AlB₄N₃P₂ (space group Fmm2); hybrid DFT (HSE06); computed band gap 1.48 eV
ZnHgSSe (space group P3m1), -1.5% isotropic strain within the (10-10) plane; M11; computed band gap 5.59 eV
HgGaBr₄ (space group P-1), +4.5% equibiaxial strain in (001), other strain components zero; HSE06+D3; computed band gap 3.50 eV
BaAg₂SiSe₂Te₂ (space group Fmm2); DFT (r2SCAN); computed band gap 0.80 eV
CsSr₂BiO₅ (space group Immm), using the RbSr₂BiO₅ cell parameters; evGW0@r2SCAN; computed band gap 3.47 eV
AlGaS2Se (space group Cmc21), +1.6% biaxial strain in the (010) plane, other dimensions held; DD-r2SCANH; computed band gap 3.57 eV
SrPdZnAs2 (space group I-4m2); hybrid DFT (HSE06); computed band gap 0.00 eV
Mg₂MoO₅ (space group Cmcm), pressurized to 15 GPa; hybrid DFT (HSE06); computed band gap 3.00 eV